DFT results

compound, symmetry, theory, volume [Å³ per atom]
tetragonal Ti₄NH, I4₁md, r²SCAN, 12.4